Calculated properties

With DFT-HSE06, we obtain for an Ir interstitial (Irᵢ) in wurtzite GaN (charge 0, spin 1/2, about Cs symmetry, nucleus: Ir with 3 N at 1.99 to 2.44 Å and 5 Ga at 2.21 to 2.58 Å, part of the defect and with the most spin) (remark: transition-metal guests' couplings missed their lab check; much of the isotropic part may be the PAW potential's error; the PAW potential made test molecules' isotropic parts too large; the orbital term is left out, and may be large; the isotropic part lacks core polarization; in a test radical the isotropic part was over 25% off the all-electron value) a Fermi contact hyperfine coupling of ¹⁹³Ir of -58.8 MHz.